DFT results

Task: estimate the HSE06 ΔSCF on r²SCAN+rVV10 geometries result for a surface Zn atom (bonded to 3 O, and to Cl of the adsorbate; 1.5 Å below the adsorbate-free surface's top heavy atom) beside intact adsorbed Cl2 on bare amorphous InGaZnO4 (coverage 0.86 per nm²) (remark: its lab check passed, but had no case like this; one small patch, and a learned potential made the glass; partly dissociated, with a bond stretched by over 18%; its calibration, in a metal, may not carry over; at best metastable, as a reacted form is lower).
Answer: BE(Zn 2p3/2) relative to E<sub>vac</sub> of the surface prior to adsorption (single-line experimental calibration) 1027.65 eV

Q: What does PBE0-D3(BJ)/SMD//B3LYP-D4 with 12 explicit outer waters give for the ligand substitution [Cr(H<sub>2</sub>O)<sub>6</sub>]³⁺ + C<sub>2</sub>H<sub>4</sub>NO<sub>2</sub>⁻ → [Cr(C<sub>2</sub>H<sub>4</sub>NO<sub>2</sub>)(H<sub>2</sub>O)<sub>4</sub>]²⁺ + 2 H<sub>2</sub>O in water (ligand, in any protonation state: glycinate) (remark: the same calculation in ωB97M-V/SMD missed its lab check; the method's mean absolute error on like measurements is 2.2 log units)?
A: The common logarithm of the equilibrium binding constant at 25 °C is 11.8.

Q: What does r²SCAN+rVV10 give for Ge-substituted Pca2₁ Hf<sub>0.5</sub>Zr<sub>0.5</sub>O<sub>2</sub>, 6.25% of cation sites (+2% biaxial strain relative to the polar phase's (001) plane, lowest-energy orientation for this phase, one Hf<sub>15</sub>Zr<sub>15</sub>Ge<sub>2</sub>O<sub>64</sub> SQS cell) (remark: not checked against measurements)?
A: The energy relative to the polar orthorhombic Pca2_1 film is -13.2 meV per formula unit.

Q: What does ωB97M-V//ωB97X-D3(BJ) give for gaseous Ni(NH2) (name: amidonickel) (remark: a ground state's spin is unsure)?
A: The energy change on structural relaxation of the anion after vertical electron attachment is -0.08 eV.

Task: estimate the r²SCAN + defect scattering theory result for the Mn<sub>Si</sub> defect in TiSi<sub>2</sub> (Fddd) (a < b < c) (remark: not checked against measurements; the functionals differ widely).
Answer: Tr(Δρ<sub>0</sub>)/(3c) (c → 0) 22.5 μΩ cm per at.%, a-axis residual resistivity per atomic percent in the dilute limit 21.2 μΩ cm per at.%, dilute-limit defect resistivity per at.% for current along b 23.1 μΩ cm per at.% and out-of-plane (c-axis) residual resistivity per at.%, dilute limit 23.3 μΩ cm per at.%

Task: estimate the r²SCAN+rVV10 result for CHF3 adsorbed on bare Rh(111) (coverage 1.01 per nm², intact).
Answer: shortest nonbonded F···Rh distance between adsorbate F and surface Rh 2.98 Å, largest-magnitude change in C-F bond length on adsorption (signed) -0.007 Å and largest-magnitude change in C-H bond length on adsorption (signed) 0.004 Å

Task: estimate the ωB97M(2)//PBE0-D3(BJ) result for gaseous RuHF2.
Answer: ΔE(BS doublet − quartet) 62.3 kJ/mol

Task: estimate the ωB97M-V//ωB97X-D3(BJ) result for F atom loss from gas-phase TaF<sub>2</sub>(NH<sub>2</sub>)⁻ to give TaF(NH<sub>2</sub>)⁻ (remark: not checked against measurements; a ground state's spin is unsure).
Answer: ΔE<sub>diss</sub>(0 K) 6.35 eV